{"compound": "PdNiSi2 (100) surface", "space_group": "P21", "system": "4.5 Å film", "method": "WC", "work function [eV]": 4.8}
{"compound": "ZrSnSe3S", "system": "sheet", "method": "DFT (LDA)", "work function [eV]": 6.0}
{"compound": "TiMo3N2 (010) surface", "space_group": "Imm2", "system": "8.4 Å film", "method": "DFT-r2SCAN", "work function [eV]": 3.8}
{"compound": "PtSi", "system": "(010) film, about 7 Å thick, with Pd for the outermost Pt", "method": "DFT-PBE", "work function [eV]": 4.7}
{"compound": "Ag2PdSn (100) surface", "space_group": "Pmmn", "system": "4.6 Å film", "method": "DFT-PBE", "work function [eV]": 4.3}
{"compound": "Bi3Se4", "space_group": "R-3m", "system": "sheet, 1 layer", "method": "PBE+D3(BJ)", "work function [eV]": 4.5}
{"compound": "orthorhombic YTiO3 (100) surface", "system": "8.6 Å film", "method": "DFT-PBE", "work function [eV]": 3.2}
{"compound": "RuWN2 (11-20) surface", "space_group": "P3m1", "system": "7.1 Å film", "method": "DFT (LDA)", "work function [eV]": 4.9}